* SnSSe [Imma], (110) facet, 8.0 Å thick: r²SCAN conduction band minimum below the vacuum level 5.05 eV
* InGaNAs [P3m1], (11-20) facet, 7.4 Å thick: r²SCAN conduction band minimum below the vacuum level 4.51 eV
* ScGaAlN3 [I4mm], (110) facet, 6.5 Å thick: GGA-PBEsol conduction band minimum below the vacuum level 2.70 eV
* In4Te2SeS [Cm], sheet, 1 layer: HSE (remark: doubtful) conduction band minimum below the vacuum level 3.88 eV
* w-aluminium nitride, (11-20) facet, 9.4 Å thick: r2SCAN+D4 conduction band minimum below the vacuum level 2.40 eV; vs experimental value: AlN (wurtzite, P63mc): electron affinity = 1.9 eV (298 K)
* gallium monoselenide, isolated sheet: HSE conduction band minimum below the vacuum level 3.65 eV
* HfTiS4 [P2/m], isolated sheet, 1 layer thick: LDA conduction band minimum below the vacuum level 5.94 eV
* rock-salt sodium hydride, (110) facet, 3.4 Å thick: GGA-PBE conduction band minimum below the vacuum level 1.43 eV
* boron nitride [Fmm2], isolated sheet, 2-layer stack: HSE06@PBE conduction band minimum below the vacuum level 1.11 eV; vs experimental value: BN (cubic, F-43m): electron affinity = -0.3 eV
* CdHgTe2 [R3m], (11-20) surface, 9.4 Å film: HSE conduction band minimum below the vacuum level 4.05 eV
* Mo2SeTe3 [P21/m], isolated sheet, 1 layer thick: GGA-PBEsol (remark: doubtful) conduction band minimum below the vacuum level 3.99 eV
* hexagonal diamond Sn [P63/mmc], (0001) surface, 3.9 Å film, hydrogen-capped: LDA conduction band minimum below the vacuum level 4.73 eV